double perovskite strontium aluminum niobate, uniaxially strained by +4.5% along [111], zero transverse strain | PBEsol | static εr: 40.7 [lab value: unstrained Sr2AlNbO6 (Fm-3m): static permittivity = 19 (ceramic, at 8.3 GHz, sintered in oxygen)]
Ca3AlN (space group Pm-3m) | SevenNet-l3i5 (machine-learned potential) | E_form: -0.54 eV atom⁻¹
Zr2SSe3 (space group Pm) | rVV10 | theoretical band gap Eg: 0.33 eV
SrAl2S2Se2 (space group Cccm) | r²SCAN+D4 | cell volume per atom: 25.0 Å^3/atom
Hf3Ga5 (space group Pmmm) | PET-MAD-S 1.6 (machine-learned potential) (remark: without LO-TO splitting) | top zone-centre optical mode: 219 cm⁻¹
Lu2GaAl2N5 (space group I-4m2) | r2SCAN | average electron effective mass: 0.28 mₑ
CsRbPdCl4 (space group Pmmm) | HSE06 | E_form: -1.58 eV atom⁻¹
Cs2LiRhF6 (space group P-3m1) | PBEsol | bulk elastic modulus: 25 GPa